Calculations on mackinawite (ferrous sulfide) (P4/nmm) with r2SCAN+rVV10 yield a thermal pressure coefficient along the a axis at 300 K of 1.6 MPa/K, a b-axis thermal pressure coefficient at 300 K of 1.6 MPa/K and a thermal pressure coefficient along the c axis at 300 K of 0.81 MPa/K.
Calculations on stannic oxide (SnO2) (Pbcn) with r2SCAN yield a thermal pressure coefficient along the a axis at 300 K of 2.3 MPa/K, a b-axis thermal pressure coefficient at 300 K of 2.1 MPa/K and a thermal pressure coefficient along the c axis at 300 K of 2.4 MPa/K.
Calculations on Pt2Te3 (R-3m) with r2SCAN+rVV10 yield a thermal pressure coefficient along the a axis at 300 K of 2.1 MPa/K, a b-axis thermal pressure coefficient at 300 K of 2.1 MPa/K and a thermal pressure coefficient along the c axis at 300 K of 1.4 MPa/K.
With r2SCAN, we obtain for TiCuSn (P63mc) a thermal pressure coefficient along the a axis at 300 K of 4.5 MPa/K, a b-axis thermal pressure coefficient at 300 K of 4.5 MPa/K and a thermal pressure coefficient along the c axis at 300 K of 1.3 MPa/K.
Calculations on hexagonal lithium peroxide with r2SCAN yield a thermal pressure coefficient along the a axis at 300 K of 6.5 MPa/K, a b-axis thermal pressure coefficient at 300 K of 6.5 MPa/K and a thermal pressure coefficient along the c axis at 300 K of 4.9 MPa/K.
Calculations on LaCoAl4 (Pmma) with r2SCAN yield a thermal pressure coefficient along the a axis at 300 K of 2.7 MPa/K, a b-axis thermal pressure coefficient at 300 K of 3.2 MPa/K and a thermal pressure coefficient along the c axis at 300 K of 2.5 MPa/K.
Calculations on Sc6WO12 (R-3) with r2SCAN yield a thermal pressure coefficient along the a axis at 300 K of 3.6 MPa/K, a b-axis thermal pressure coefficient at 300 K of 3.6 MPa/K and a thermal pressure coefficient along the c axis at 300 K of 4.2 MPa/K.
Calculations on C11b Zr2Cu with r2SCAN yield a thermal pressure coefficient along the a axis at 300 K of 3.1 MPa/K, a b-axis thermal pressure coefficient at 300 K of 3.1 MPa/K and a thermal pressure coefficient along the c axis at 300 K of 2.7 MPa/K.
With r2SCAN, we obtain for omega-zirconium (P6/mmm) a thermal pressure coefficient along the a axis at 300 K of 2.3 MPa/K, a b-axis thermal pressure coefficient at 300 K of 2.3 MPa/K and a thermal pressure coefficient along the c axis at 300 K of 1.2 MPa/K.
Calculations on iridium trifluoride (IrF3) (R-3c) with r2SCAN yield a thermal pressure coefficient along the a axis at 300 K of 2.0 MPa/K, a b-axis thermal pressure coefficient at 300 K of 2.0 MPa/K and a thermal pressure coefficient along the c axis at 300 K of 2.6 MPa/K.
Calculations on C11b Ti2Pd with r2SCAN yield a thermal pressure coefficient along the a axis at 300 K of 4.3 MPa/K, a b-axis thermal pressure coefficient at 300 K of 4.3 MPa/K and a thermal pressure coefficient along the c axis at 300 K of 4.9 MPa/K.
With r2SCAN, we obtain for Pd4Se (P-42_1c) a thermal pressure coefficient along the a axis at 300 K of 6.3 MPa/K, a b-axis thermal pressure coefficient at 300 K of 6.3 MPa/K and a thermal pressure coefficient along the c axis at 300 K of 6.4 MPa/K.